Computed values

When Al substituting for Zn in InGaZnO4 (R3m) (1 in 4) is calculated with PBEsol, the length of lattice vector a is 3.323 angstrom, the c-axis length is 25.64 angstrom, the ⟨dNN⟩ (dopant site, 4-fold coordination) is 1.826 angstrom and the ΔV/V (per-atom volumes) is 0.204 %.